First-principles data

HSE gives the (1 1 0) face of cubic dinickel boride (Ni2B) (Fm-3m, no. 225) (8.5 Å slab) (remark: doubtful: it includes the strain energy of another functional's geometry) a surface formation energy of 2.07 J m-2.